Y2ScVO6 (R3)
functional: r2SCAN+U and HSE06
static k value: 19.1

ZrGeF6 (P2/c)
functional: r2SCAN and r2SCAN+rVV10
static k value: 37.7

SrZrSi2O7 (P21/c)
functional: r2SCAN
static k value: 10.6

BaCaAs2O7 (P-1)
functional: r2SCAN
static k value: 9.8

LAMOX (P1)
functional: r2SCAN
static k value: 20.6

CdZnSeS (P3m1)
functional: r2SCAN
static k value: 9.6

Na3VF6 (P21/c)
functional: r2SCAN+U and HSE06
static k value: 6.9

Sr2RuIrO6 (R-3)
functional: PBEsol+U
static k value: 44.9

MgGaO(BO3) (Pnma)
functional: r2SCAN
static k value: 9.6

gadolinium pyrogermanate (P41212)
functional: r2SCAN and HSE06
static k value: 11.2

LiBaAs (P-6m2)
functional: r2SCAN and r2SCAN+rVV10
static k value: 19.5

Ca5(PO4)3F (P63/m)
functional: r2SCAN
static k value: 9.8
experiment: static permittivity = 10.4 (fluorapatite, single crystal, along c, at 1 kHz, melt-grown, 5 wt% CaF2 deficient)

YAlIrO6 (P-31c)
functional: r2SCAN and HSE06
static k value: 18.5

tantalum oxytrifluoride (Cmcm)
functional: r2SCAN and r2SCAN+rVV10
static k value: 21.2

BaYAgTe3 (P21/m)
functional: r2SCAN and r2SCAN+rVV10
static k value: 14.0

GaAlSb2 (I-42d)
functional: r2SCAN and r2SCAN+rVV10
static k value: 13.4

As2S3O12 (P21/c)
functional: r2SCAN and r2SCAN+rVV10
static k value: 7.6

BaP2O6 (P21/c)
functional: r2SCAN
static k value: 7.3

Ba4SrAu2O8 (I4/mmm)
functional: r2SCAN
static k value: 22.2

Sr2InGaO5 (Cmc21)
functional: r2SCAN
static k value: 12.8

Tm6UO12 (R-3)
functional: r2SCAN
static k value: 14.7

Cu2B2SeS3 (C2)
functional: r2SCAN
static k value: 9.3

CdAl4O7 (C2/c)
functional: r2SCAN
static k value: 9.5

CaAgTeF (P4/nmm)
functional: r2SCAN
static k value: 15.9

beta-K2SO4-type cesium selenate (Pnma)
functional: r2SCAN
static k value: 7.0

Cd2TeS (P-4m2)
functional: r2SCAN and r2SCAN+rVV10
static k value: 10.2

InGa2F9 (P321)
functional: r2SCAN
static k value: 5.9

Ba4GaTaO8 (Cmmm)
functional: r2SCAN
static k value: 25.1

wurtzite GeSi (P63mc)
functional: r2SCAN
static k value: 12.6

Sr2Ca2Bi2Se (I4/mmm)
functional: r2SCAN and r2SCAN+rVV10
static k value: 41.3

Ag4TiTe4 (I-42m)
functional: r2SCAN and r2SCAN+rVV10
static k value: 10.7

tungsten disulfide (P-6m2)
functional: r2SCAN and r2SCAN+rVV10
static k value: 9.4